Calculated properties

crystal & case & functional & remark & orders of magnitude by which uptake on Ru(0001) is faster than on SiOCH at 250 °C & orders of magnitude by which uptake on Ru(0001) is faster than on SiOCH at 350 °C \\
\hline
clean Ru(0001) vs. SiOCH modelled as methylated a-SiO$_2$ with 2.8 Si-CH$_3$/nm² and 1.4 OH/nm² & initial uptake of bis(acetylacetonato)dicarbonylruthenium after the inhibitor aniline (100 Pa; a full layer wherever it stays), precursor gas at 10 Pa & transition-state theory on r2SCAN+rVV10 (no better than guessing on published processes) & this method missed its lab check on sticking probabilities; first steps on ideal surfaces, not a film's selectivity; one patch of a glass that a learned potential made; the slab may have a lower form; this approach missed its lab check on selectivity; uptake on Ru(0001) may be too high; uptake on SiOCH is rough & 10.6 & 10.0 \\